{"formula": "Ce₂N₂Se", "sg": "#164", "xc": "r2SCAN", "electrons per atom (filled shells, Se 4p)": 4.5, "band centre from the valence band top (filled shells, Se 4p) [eV]": -1.73}
{"formula": "Bi₄Ir", "sg": "#88", "xc": "r2SCAN+rVV10", "mean Bader charge (Ir) [e]": -0.98, "mean Bader charge (Bi) [e]": 0.24}
{"formula": "Pd₈V₂Mg", "sg": "#12", "xc": "r2SCAN", "volume [Å³ per atom]": 14.8}
{"formula": "SrLaON", "sg": "Pbcm", "xc": "r2SCAN + SOC", "valence spin splitting [meV]": 0.00, "valence spin splitting coefficient α [eV Å]": 0.00, "conduction spin splitting [meV]": 0.00, "conduction spin splitting coefficient α [eV Å]": 0.00}
{"formula": "LiSeBr₄", "sg": "#2", "xc": "r2SCAN+rVV10", "hole mass (at 6° from the normal to the bc plane) [m_e]": 0.18, "hole mass (at 7° from [01−1]) [m_e]": 1.7, "hole mass (at 10° from [011]) [m_e]": 2.8}
{"formula": "Tl₃HgNa₄", "sg": "#115", "xc": "r2SCAN", "interband ε2 (3 eV)": 10, "interband ε2 (5 eV)": 2.3}
{"formula": "AuNi₂La", "sg": "#51", "xc": "r2SCAN", "states at the Fermi level [per eV per atom]": 0.48}
{"formula": "Bi₂Zr₄Sb", "sg": "#122", "xc": "r2SCAN", "states at the Fermi level per eV per atom of its element (Zr 4d)": 0.92, "states at the Fermi level per eV per atom of its element (Bi 6s)": 0.014, "states at the Fermi level per eV per atom of its element (Bi 6p)": 0.13, "states at the Fermi level per eV per atom of its element (Sb 5s)": 0.014, "states at the Fermi level per eV per atom of its element (Sb 5p)": 0.11}